DFT results

1. clean TiN(100) vs. amorphous Si3N4 (4.3 NH2/nm², 4.3 NH/nm²), initial uptake of bis(ethylcyclopentadienyl)ruthenium after the inhibitor chlorotrimethylsilane (100 Pa; a full layer wherever it stays), under 10 Pa of precursor: transition-state theory on r2SCAN+rVV10 (no better than guessing on published processes) (remark: this method missed its lab check on sticking probabilities; first steps on ideal surfaces, not a film's selectivity; one patch of a glass that a learned potential made; the limits are for a further step that takes 1 s or no time; the slab has a lower form; this approach missed its lab check on selectivity) lower limit of lg(r_TiN(100)/r_Si3N4) at 250 °C 13.5, lower limit of lg(r_TiN(100)/r_Si3N4) at 350 °C 11.4, upper-bound log10 uptake-rate ratio TiN(100)/Si3N4 at 250 °C 17.7, upper-bound log10 uptake-rate ratio TiN(100)/Si3N4 at 350 °C 15.0